Calculated properties

Formula  Space group  System  Theory  Result
BaNiZn₂  R3m, #160  -  DFT-LDA  DOS near E_F (about ±0.2 eV) 0.666 states/eV per atom; mean carrier speed at the Fermi energy 4.548 10⁵ m/s
AsSc₂Se  P4/mmm, #123  -  rev-vdW-DF2  DOS near E_F (about ±0.2 eV) 0.408 states/eV per atom; mean carrier speed at the Fermi energy 6.025 10⁵ m/s
Fe₇Ga  I4/mmm, #139  +3% biaxial (110) strain at constant perpendicular cell length  r2SCAN+rVV10  DOS near E_F (about ±0.2 eV) 0.589 states/eV per atom; spin polarisation in the vicinity of the Fermi level -44.08 %; maximum site-projected spin moment 2.794 Bohr magnetons; E_strain 21.62 meV atom⁻¹; direction-averaged in-plane stress σ_ip (positive for tension) 9.059 GPa
GeMn₂  P6₃/mmc, #194  (0001) biaxial strain, ε = -0.5%  DFT-LDA  DOS near E_F (about ±0.2 eV) 1.041 states/eV per atom; spin polarisation in the vicinity of the Fermi level -26.72 %; maximum site-projected spin moment 2.559 Bohr magnetons